Simulation summary

At the r2SCAN level, a Cu1 Gd1 In1(10$\bar{1}$0) slab (No. 189) (12.8 Å thick) shows a net magnetization of 2.6 μB/atom.
According to HSE06, a neutral Mg vacancy in Mg4HfSnO8 (F-43m) (28-atom cell) has a calculated largest spacing between adjacent energy levels near the Fermi level of 2.076 eV, a calculated highest occupied to lowest unoccupied eigenvalue gap of 1.375 eV, a total magnetic moment per cell of 2 μ_B and a largest atomic spin magnetic moment of 0.488 μ_B.
According to vdW-DF3-opt1, Pb4 Se2 Sn3 Te5 (No. 8) has a calculated largest spacing between adjacent energy levels near the Fermi level of 0.225 eV and a calculated highest occupied to lowest unoccupied eigenvalue gap of 0.225 eV.
At the HSE06 level, a Cd1 Pb4 S5(010) slab (No. 71) (11.7 Å thick) shows an ionization energy of 4.7 eV.
At the LDA level, a neutral Na vacancy (site 1 of 2) in Na2YAgI6 (R3) (30-atom cell) (remark: doubtful: the moment doesn't fit the electron count, so bands are partly filled on this k-mesh) shows a total magnetic moment per cell of 0.723 μ_B and a largest atomic spin magnetic moment of 0.114 μ_B.
At the r2SCAN level, a Gd1 Pd2 Si1(100) slab (No. 62) (3.7 Å thick) shows a net magnetization of 1.8 μB/atom.
At the vdW-DF level, antifluorite magnesium germanide shows a bulk modulus of 52 GPa. Experiment gives Mg2Ge (Fm-3m) a bulk modulus of 54.6 GPa (Voigt average from measured stiffnesses).
According to HSE06, a neutral N interstitial in Ca5 Sb1 Sn2 (No. 140) (pure-element reservoirs, 32-atom supercell) (remark: doubtful: it includes the strain energy of another functional's geometry) has a defect formation enthalpy ΔH$_{f}$ of -1.2 eV.
According to HSE06, Au1 Na1 O8 S2 (No. 14) has a calculated largest spacing between adjacent energy levels near the Fermi level of 3.689 eV and a calculated highest occupied to lowest unoccupied eigenvalue gap of 3.689 eV.
According to HSE06, a neutral Pt vacancy (site 1 of 5) in Pt9NiSi5 (I-4m2) (30-atom cell, from the pure elements) (remark: doubtful: it includes the strain energy of another functional's geometry) has a defect formation enthalpy ΔH$_{f}$ of 1.9 eV.
At the HLE16 level, a 2D sheet of Ge1 O6 Pd2 (No. 12) (1L) (remark: doubtful) shows a directional harmonic mean hole mass ⟨1/m$_{h}$*⟩⁻¹ of 4.903 m_e.
At the r2SCAN level, a Pt5 Ti1 V4(110) slab (No. 123) (3.8 Å thick) shows a vacuum work function of 4.6 eV.
According to PET-OMat-S (machine-learned potential), a neutral Ni monovacancy (next to 12 Ni) in Ni4 Zn1 (No. 166) (35-atom supercell, Ni-rich conditions) has a defect formation enthalpy ΔH$_{f}$ of 1.6 eV.
At the PBEsol level, a neutral Zn monovacancy (9-fold site) in Au2 Ca3 Zn9 (No. 12) (pure-element reservoirs, 28-atom supercell) shows a defect formation enthalpy ΔH$_{f}$ of 0.8 eV.
According to MS-PBEl, D03 WTa$_{3}$ (remark: doubtful) has a reflectance (589 nm) of 49.60 %, a refractive index at 589 nm of 2.966, a k (589 nm) of 2.795 and a k (193 nm) of 3.658.
According to r²SCAN+rVV10, ordered ScSbSe$_{1.5}$Te$_{1.5}$ (No. 8) has a calculated minimum direct band gap of 0.872 eV.